thiophene adsorbed on bare θ-TaN(0001), ending in Ta, adsorbed without dissociation, 1.12/nm²; vdW-DF2 (remark: the surface is metastable, as it has a lower form; at best metastable, as a reacted form is lower in r2SCAN+rVV10); shortest C_ads–Ta_surf bond distance 2.18 Å